First-principles data

Compound	Space group	Theory	Density of states at the Fermi level [per eV per atom]
KCuUSe$_4$	P2$_1$/m	r²SCAN+rVV10	0.20
LaZn$_3$Si$_2$	C2/m	r2SCAN	0.31
WCrSi2	P4mm	r2SCAN	0.28
La$_2$ScZn	Imm2	r2SCAN	1.05
HfMo4	C2/m	r2SCAN	0.54
Zr5Co3	P63/mcm	r2SCAN	0.79
Cu5Si2S7	Cc	r2SCAN	0.53
Zr4PS5	C2/m	r2SCAN	0.39
Ni2ZrTe3	P21/m	r²SCAN+rVV10	0.69
YNiPtGa	P6$_3$mc	r2SCAN	0.58
Ti$_2$Fe$_2$Ni$_2$GaAl	P$\bar{4}$m2	r2SCAN	0.42
Ta$_3$IrN	Cmcm	r2SCAN	0.62
BaZn2Al2	I4/mmm	r2SCAN	0.46
Mg$_9$Cu$_2$Al$_3$Si$_7$	P$\bar{6}$	r2SCAN	0.15
CrRhPt	I4mm	r2SCAN	0.61
PtGeTe4	C2/m	r²SCAN+rVV10	0.35
NbPt4Zn3	P4/mmm	r2SCAN	0.29
Sc$_3$Pt$_2$Si$_4$	C2/m	r2SCAN	0.38
HfV$_2$Fe$_9$	R$\bar{3}$m	r2SCAN	0.48
Y$_2$PdAl$_3$	P6$_3$/mmc	r2SCAN	0.63
TaCr$_3$Pt$_{12}$	P4/mmm	r2SCAN	1.05
Co2Ni5Rh4	C2/m	r2SCAN	0.84
NaAm$_5$Se$_8$	I$\bar{4}$	r²SCAN+rVV10	0.94
Sc5Pd3	P63/mcm	r2SCAN	0.86
Cu$_2$GeTe$_2$Se	Cmc2$_1$	r²SCAN+rVV10	0.058
Ni$_2$PdPt	Cmmm	r2SCAN	0.91
Ba$_4$Bi$_3$MgO$_{12}$	Im$\bar{3}$m	r2SCAN	0.084
La$_3$Al$_5$	Cmcm	r2SCAN	0.64
CsNa$_4$Ag$_3$F$_{12}$	Im$\bar{3}$	r2SCAN	0.76
Ag$_2$Zn$_8$Al	C2/m	r2SCAN	0.28
ruthenium(VI) oxide (RuO$_3$)	P6$_3$22	r2SCAN	0.33
SrNp$_2$F$_{11}$	Ibam	r²SCAN+U	0.41